kinetic Monte Carlo on the mean of r2SCAN and BEEF-vdW run on O_ads on Ir(111) (O2 dose 100 L, dosing temperature 300 K) (remark: a bulk oxide is more stable) finished: O* coverage = 0.53 ML
HSE06 (VASP) run on O/Pd(1 ML)/Ru(0001) (ε = +1.2%) finished: E_ads(O) at 1/4 ML = -0.543 eV, adsorption energy of oxygen on increasing the coverage from 1/4 to 1/2 ML = 0.115 eV, work function shift at 1/4 ML coverage = 1.11 eV
HSE06 + spin-orbit coupling run on substitutional S on Si site 1 of plane 2, with 4 Si nearest neighbors, in sample 23 of an amorphous Ti0.50Si0.50 contact to Si finished: segregation energy E_seg from the bulk = -1.27 eV, shift in the Schottky barrier for electrons = -0.417 eV
r2SCAN run on second configuration of the (10-13) grain boundary in ruthenium with sulfur substituted at both the open site and the compressed site finished: average segregation energy per defect = -1.71 eV, GB energy = -1.35 J m⁻², grain boundary expansion = 1.29 angstrom, grain boundary specific resistivity = 0.7248 fΩ m²
PET-OMATPES (a learned potential) run on Σ17(530) grain boundary in Co, second form, with S in hole 1 and B in hole 2 and P for its tight atom finished: average segregation energy per defect = -1.81 eV, GB energy = -0.931 J m⁻², grain boundary expansion = 0.884 angstrom
PET-MAD (a learned potential) run on a Σ5(310) grain boundary in Cu with O in hole 1 and O in hole 2 finished: average segregation energy per defect = -1.19 eV, GB energy = -0.949 J m⁻², grain boundary expansion = 1.10 angstrom
r2SCAN (VASP, relaxed) run on arsenic impurity occupying silicon site 1 in plane 4, surrounded by 4 Si, at an amorphous Ti0.50Si0.50 contact on silicon (wide sample 1) finished: segregation energy E_seg from the bulk = -0.622 eV, shift in the Schottky barrier for electrons = -0.0496 eV, ΔV on dopant incorporation = -2.60 Å3
a tunnelling model on HSE06 + spin-orbit coupling run on Ga for Si in plane 3 (site 1, with 4 Si as neighbours) at a contact of amorphous Ti0.50Si0.50 on Si, sample 1 finished: log10 of the specific contact resistivity in Ω·cm² = -8.50
kinetic Monte Carlo on PET-MAD (a learned potential) run on O_ads on Co(0001) (O2 dose 3 L, dosing temperature 300 K) finished: O* coverage = 0.49 ML
BEEF-vdW (VASP) run on O/Mo(1 ML)/Pt(111) (ε = +5%) finished: E_ads(O) at 1/4 ML = -4.44 eV, adsorption energy of oxygen on increasing the coverage from 1/4 to 1/2 ML = -4.33 eV, oxygen adsorption energy for the coverage step from 1/2 to 1 ML = -3.71 eV, work function shift at 1/4 ML coverage = -0.19 eV, out-of-plane O vibration frequency at 1/4 monolayer = 460 cm⁻¹
kinetic Monte Carlo on PET-MAD (a learned potential) run on O_ads on Rh(111) (O2 dose 1 L, dosing temperature 300 K) finished: O* coverage = 0.30 ML
r2SCAN (VASP, relaxed) run on Sb for Si in the film (site 7, with 4 Ti, 2 Ge and 2 Si as neighbours) at a contact of amorphous Ti0.33(Si,Ge)0.67 on Si0.5Ge0.5, sample 4 finished: segregation energy E_seg from the bulk = -0.718 eV, shift in the Schottky barrier for electrons = -0.0221 eV, ΔV on dopant incorporation = 6.79 Å3
HSE06 + spin-orbit coupling run on a-Ti0.62(Si,Ge)0.38/Si0.5Ge0.5 contact sample #3 with Si-site Sn (plane 1, site #1, neighbors 3 × Ti, 2 × Ge, 1 × Si) finished: segregation energy E_seg from the bulk = -0.31 eV, shift in the Schottky barrier for electrons = -0.114 eV
PET-MAD (a learned potential, unrelaxed) run on Ga-doped a-Ti0.50(Si,Ge)0.50/Si0.5Ge0.5 contact (sample 1, dopant on Ge site 4 in plane 3, with 2 Ge and 2 Si neighbors) finished: segregation energy E_seg from the bulk = -0.0716 eV
PET-MAD (a learned potential) run on elementary silicon diffusion step along the O–Si⁴⁺–O linkage in model A of the Si(111)–SiO2 boundary with +5.0% applied strain (around site 3, Si–O–Si = 117° and 130°) finished: form. energy w.r.t. the atom in c-Si = 3.80 eV, migration energy barrier = 1.81 eV
r2SCAN run on Ir Σ3(111) GB with interstitial O at site 2 finished: average segregation energy per defect = -1.66 eV, GB energy = -3.96 J m⁻², grain boundary expansion = 1.25 angstrom, grain boundary specific resistivity = 0.7049 fΩ m²
BEEF-vdW (VASP) run on O_ads on Ru(0001) (O2 dose 1 L, dosing temperature 300 K) finished: differential E_ads(O) at final coverage = -2.68 eV, ⟨E_ads(O)⟩ = -2.65 eV
HSE06 + spin-orbit coupling run on Se in a void on the film side of the a-Ti0.50Si0.50/Si interface (sample 22, site 3, coordinated by 1 Ti and 6 Si) finished: segregation energy E_seg from the bulk = -1.75 eV, shift in the Schottky barrier for electrons = -0.0897 eV
r2SCAN (CP2K, on a learned potential's structure) run on Σ19(116) grain boundary in Cu, second form, with C in hole 3 and C for its roomy atom and its tight atom taken out finished: grain boundary specific resistivity = 0.3681 fΩ m²
r2SCAN (VASP) run on O2 on O-precovered 1 ML Os/Co(0001) (3/4 ML O, +10% strain) finished: activation energy for O2 dissociation = 0.80 eV, O2 dissociative chemisorption energy = -3.14 eV, work function before O2 adsorption = 6.11 eV
BEEF-vdW (Quantum ESPRESSO, free layers: 2, k points: 12, layers: 4) run on O-covered Ag(111) under a strain of -4% finished: E_ads(O) at 1/4 ML = -0.0897 eV, work function shift at 1/4 ML coverage = 1.71 eV
LDA (VASP, on a learned potential's structure, mesh ang: 48) run on Mo Σ3(112) GB with interstitial N at site 1 finished: average segregation energy per defect = -1.67 eV, GB energy = -1.66 J m⁻²
PET-MAD (a learned potential, unrelaxed) run on sample 23 of silicon contacted by amorphous Ti0.50Si0.50 with the Si atom at site 4 of plane 3 (adjacent to 1 Ti and 4 Si) replaced by In finished: segregation energy E_seg from the bulk = -0.268 eV
HSE06 + spin-orbit coupling run on interstitial Sb in the amorphous film of an a-Ti0.50Si0.50/Si contact (site 2, 3 Ti and 6 Si neighbors, wide sample 7) finished: segregation energy E_seg from the bulk = -0.619 eV, shift in the Schottky barrier for electrons = 0.0552 eV
PET-MAD (a learned potential) run on a Σ5(310) grain boundary in Mo with S for its tight atom finished: average segregation energy per defect = -2.56 eV, grain boundary expansion = 0.746 angstrom
HSE06 run on As migration along the Si⁰–Si²⁺–O path at a rough Si(001)/SiO2 interface (entry 27, Si–Si bond length 2.45 Å, Si–O–Si bond angle 142°) finished: form. energy w.r.t. the atom in c-Si = 0.795 eV, energy change ΔE of the diffusion jump = 0.875 eV, migration energy barrier = 2.16 eV
PET-MAD (a learned potential) run on B hopping along Si⁰-Ge(for Si³⁺)-O at a Si(110)/SiO2 interface, model E (entry 2: Si-Si 2.30 Å, Si-O-Si 121°) with charge +1 finished: formation energy E_f with respect to the atom in crystalline silicon and a host of the same charge = 1.94 eV, energy change ΔE of the diffusion jump = 0.402 eV
PET-MAD (a learned potential) run on Rh Σ3(112) GB with interstitial S at site 1 finished: average segregation energy per defect = -1.09 eV, GB energy = -0.136 J m⁻², grain boundary expansion = 0.749 angstrom
OrbMol (a learned potential, on PBE0 structures) run on Ga(CH3) + H3CH2Si–PH2 insertion reaction finished: BE of the complex = 10.44 kJ mol⁻¹, ΔE of reaction = -87.22 kJ mol⁻¹
HSE06 + spin-orbit coupling (our DFT code) run on substitutional C on Si site 2 (2 Ge and 2 Si neighbors) in layer 4 of the a-Ti0.62(Si,Ge)0.38/Si0.5Ge0.5 interface (sample 1) finished: segregation energy E_seg from the bulk = -0.177 eV, shift in the Schottky barrier for electrons = 0.0531 eV
PET-MAD (a learned potential) run on oxygen on a monolayer of Ni on Cu(111) at +3% strain finished: E_ads(O) at 1/4 ML = -4.06 eV, adsorption energy of oxygen on increasing the coverage from 1/4 to 1/2 ML = -3.21 eV, oxygen adsorption energy for the coverage step from 1/2 to 1 ML = -1.62 eV, out-of-plane O vibration frequency at 1/4 monolayer = 472 cm⁻¹
r2SCAN (VASP, relaxed) run on S_Si at film site 1 (coordinated by 4 Ti and 3 Si) of the a-Ti0.50(Si,Ge)0.50/Si0.5Ge0.5 contact (sample 4) finished: segregation energy E_seg from the bulk = -2.58 eV, shift in the Schottky barrier for electrons = 0.164 eV, ΔV on dopant incorporation = -3.95 Å3